Simulation summary

Pd4Ag3Ga (I4/mmm), (100) surface, 6.2 Å film by HSE06 hybrid DFT (remark: doubtful: it includes the strain energy of another functional's geometry) => surface formation energy 1.1 J m⁻²
Al2SiS (110) (I-42d), 15.7 Å thick layer by DFT (PBEsol) => surface formation energy 0.8 J m⁻²
Au2Ga5 (C2/c), (001) surface, 4.9 Å film by HSE06 hybrid DFT (remark: doubtful: it includes the strain energy of another functional's geometry) => surface formation energy 0.6 J m⁻²
Cu2SiS2Se (010) (Imm2), 16.5 Å thick layer by mBEEF (remark: doubtful: it includes the strain energy of another functional's geometry) => surface formation energy 0.2 J m⁻²
TaNb5Ru6 (010) (Immm), 10.3 Å thick layer by HSE06 hybrid DFT (remark: doubtful: it includes the strain energy of another functional's geometry) => surface formation energy 2.8 J m⁻²
YZrCu2Ga2 (P-6m2), (11-20) surface, 4.2 Å film by DFT (PBEsol) => surface formation energy 1.7 J m⁻²
La3Ni3Ge2 (001) (Cmcm), 7.9 Å thick layer by DFT (PBEsol) => surface formation energy 1.2 J m⁻²
HfPd2Au (110) (P4/mmm), 12.1 Å thick layer by HSE12s (remark: doubtful: it includes the strain energy of another functional's geometry) => surface formation energy 1.4 J m⁻²
Pb3S2Te (010) (C2/c), 19.5 Å thick layer by DFT-LDA (remark: doubtful: it includes the strain energy of another functional's geometry) => surface formation energy 0.4 J m⁻²
CaZrO3 (Cmcm), (010) surface, 10.3 Å film by rigid-ion Morse (force field) => surface formation energy 1.9 J m⁻²
Ca2LaSbO6 (001) (P2_1/c), 16.5 Å thick layer by r2SCAN meta-GGA (remark: doubtful: the cells may differ in a second way, such as a distortion that only some of them made, so their differences needn't come from the stated change) => surface formation energy 1.4 J m⁻²
VPtB (001) (Cmcm), 5.8 Å thick layer by DFT (PBEsol) => surface formation energy 3.1 J m⁻²